Computed values

Calculations on the reaction NH3(g) + C2H5* → NH2* + C2H6(g) (exchange with a surface group; the molecule's H atom bonds to the surface group's C atom, and the rest of the molecule stays on the surface) at a surface Ga atom on GaN(0001) surface with spectator H adatoms away from the reaction site (H on three top atoms in four, a neighbouring Ga bears H, 1.05 nm² cell) with transition-state theory on HSE06-D3(BJ)//r²SCAN+rVV10 (remark: not checked against measurements) yield a log10 of the number of barrier crossings per second per free site from the gas at 1 Torr, 700 °C of 2.1, a log10 of the number of barrier crossings per second per free site from the gas at 1 Torr, 900 °C of 2.2, a log10 of the number of barrier crossings per second per free site from the gas at 1 Torr, 1100 °C of 2.3, a log10 of the rate constant in s⁻¹ from the adsorbed state at 700 °C of 3.2, a log10 of the rate constant in s⁻¹ from the adsorbed state at 900 °C of 4.8 and a log10 of the rate constant in s⁻¹ from the adsorbed state at 1100 °C of 5.9. With transition-state theory on HSE06-D3(BJ)//r²SCAN+rVV10 with a CCSD(T) cluster correction, we obtain for the etch step (*O)3SiF + ClF3(g) → (*O)2SiF2 + *OClF2 (ClF3 breaking the Si-O back bond) on OH-functionalized amorphous SiO$_{2}$ at 4.1 OH/nm² (at the Si that starts bonded to F at 1.59, O at 1.60, O at 1.61 and O at 1.63 Å, whose 1.63 Å bond breaks, 1.45 nm² cell) (remark: r2SCAN+rVV10 missed its lab check on barriers; a lower path may exist; one patch of a glass that a learned potential made; one site of one small amorphous model; the reference surface relaxed to a lower form; the surface is metastable, as it has a lower form) a decadic logarithm of the barrier-crossing frequency per vacant site in s⁻¹ from the gas at 1 Torr and 25 °C of -7.6, a decadic logarithm of the barrier-crossing frequency per vacant site in s⁻¹ from the gas at 1 Torr and 250 °C of -4.1, a decadic logarithm of the barrier-crossing frequency per vacant site in s⁻¹ from the gas at 1 Torr and 600 °C of -2.0, a log10 of the rate constant in s⁻¹ for reaction from the adsorbed state at 25 °C of -4.8, a log10 of the rate constant in s⁻¹ for reaction from the adsorbed state at 250 °C of 2.5 and a log10 of the rate constant in s⁻¹ for reaction from the adsorbed state at 600 °C of 6.4. Calculations on the reaction SnH4(g) → SnH3* + H* (dissociative adsorption) at the two atoms of one dimer (bare Ge and bare Ge) on otherwise H-covered Ge(001) with a (2×1) reconstruction (2.56 nm² cell) with transition-state theory on rev-vdW-DF2//r²SCAN+rVV10 (remark: r2SCAN+rVV10 missed its lab check on barriers) yield a log10 of the number of barrier crossings per second per free site from the gas at 1 Torr, 300 °C of 3.4, a log10 of the number of barrier crossings per second per free site from the gas at 1 Torr, 400 °C of 3.3, a log10 of the number of barrier crossings per second per free site from the gas at 1 Torr, 500 °C of 3.2, a log10 of the rate constant in s⁻¹ from the adsorbed state at 300 °C of 10.1, a log10 of the rate constant in s⁻¹ from the adsorbed state at 400 °C of 10.5 and a log10 of the rate constant in s⁻¹ from the adsorbed state at 500 °C of 10.7. Calculations on the reaction SiHCl3(g) → SiHCl2* + Cl* (dissociative adsorption) at neighbouring atoms of two dimers in one row (bare Si and bare Si) on otherwise H-covered Si(001)-2×1 (2.36 nm² cell) with transition-state theory on RPBE//r²SCAN+rVV10 (remark: r2SCAN+rVV10 missed its lab check on barriers) yield a log10 of the number of barrier crossings per second per free site from the gas at 1 Torr, 400 °C of -3.1, a log10 of the number of barrier crossings per second per free site from the gas at 1 Torr, 600 °C of -2.0, a log10 of the number of barrier crossings per second per free site from the gas at 1 Torr, 800 °C of -1.2 and a log10 of the number of barrier crossings per second per free site from the gas at 1 Torr, 1000 °C of -0.7. With transition-state theory on r²SCAN+rVV10, we obtain for the reaction Si2H6(g) → Si2H5* + H* (dissociative adsorption) at the two atoms of one dimer (bare Si and bare Si) on clean Si(001)-(2×1) surface with a nearby Sb atom in the nearest equivalent top site without a bond to the reaction site (2.36 nm² cell) (remark: this method missed its lab check on barriers) a log10 of the number of barrier crossings per second per free site from the gas at 1 Torr, 400 °C of 3.9, a log10 of the number of barrier crossings per second per free site from the gas at 1 Torr, 600 °C of 3.3, a log10 of the number of barrier crossings per second per free site from the gas at 1 Torr, 800 °C of 3.0, a log10 of the number of barrier crossings per second per free site from the gas at 1 Torr, 1000 °C of 2.8, a log10 of the rate constant in s⁻¹ from the adsorbed state at 400 °C of 10.5 and a log10 of the rate constant in s⁻¹ from the adsorbed state at 600 °C of 10.7. With transition-state theory on r²SCAN+rVV10, we obtain for the etch step (*N)3SiF + HF(g) → (*N)2SiF2 + *NH (HF breaking the Si-N back bond) on amorphous Si$_{3}$N$_{4}$ with 4.3 × 10¹⁴ F/cm² and 4.3 × 10¹⁴ NH/cm² (at the Si that starts bonded to F at 1.58, N at 1.73, N at 1.77 and N at 1.80 Å, whose 1.80 Å bond breaks, 1.16 nm² cell) (remark: this method missed its lab check on barriers; its edge-sharing tetrahedra may be unusually reactive; one patch of a glass that a learned potential made; one site of one small amorphous model; the surface is metastable, as it has a lower form) a decadic logarithm of the barrier-crossing frequency per vacant site in s⁻¹ from the gas at 1 Torr and 25 °C of -5.2, a decadic logarithm of the barrier-crossing frequency per vacant site in s⁻¹ from the gas at 1 Torr and 250 °C of -2.0, a decadic logarithm of the barrier-crossing frequency per vacant site in s⁻¹ from the gas at 1 Torr and 600 °C of -0.2, a log10 of the rate constant in s⁻¹ for reaction from the adsorbed state at 25 °C of -3.4, a log10 of the rate constant in s⁻¹ for reaction from the adsorbed state at 250 °C of 3.1 and a log10 of the rate constant in s⁻¹ for reaction from the adsorbed state at 600 °C of 6.6. With transition-state theory on ωB97M-V//r²SCAN+rVV10 with a CCSD(T) cluster correction, we obtain for the reaction SiHCl3(g) + H* → SiHCl2* + HCl(g) (exchange with a surface group; the two bonds swap partners) at a surface Ge atom next to Ge on hydrogen-covered silicon (001) 2×1 surface (2.36 nm² cell) (remark: not checked against measurements) a log10 of the number of barrier crossings per second per free site from the gas at 1 Torr, 400 °C of -10.7, a log10 of the number of barrier crossings per second per free site from the gas at 1 Torr, 600 °C of -7.6, a log10 of the number of barrier crossings per second per free site from the gas at 1 Torr, 800 °C of -5.7, a log10 of the number of barrier crossings per second per free site from the gas at 1 Torr, 1000 °C of -4.3, a log10 of the rate constant in s⁻¹ from the adsorbed state at 400 °C of -2.2 and a log10 of the rate constant in s⁻¹ from the adsorbed state at 600 °C of 1.3. With transition-state theory on RPBE//r²SCAN+rVV10, we obtain for the ligand transfer F* + HCl → Cl* + HF, which hands Cl to a top Al atom (originally bonded to 2 O and 2 F) on a-Al$_{2}$O$_{3}$ with 7.2 F/nm² (1.11 nm² cell) (remark: r2SCAN+rVV10 missed its lab check on barriers; a lower path may exist; one patch of a glass that a learned potential made; the barrier may be largely the molecule's release from another site; the products lie above the transition state; the surface is metastable, as it has a lower form) a common logarithm of the reaction frequency per free site in s⁻¹ at 150 °C, gas supplied at 1 Torr of -2.7, a common logarithm of the reaction frequency per free site in s⁻¹ at 250 °C, gas supplied at 1 Torr of -1.7, a common logarithm of the reaction frequency per free site in s⁻¹ at 350 °C, gas supplied at 1 Torr of -1.0, a log10 of the rate constant (s⁻¹) from the adsorbed state at 150 °C of 5.4 and a log10 of the rate constant (s⁻¹) from the adsorbed state at 250 °C of 6.7.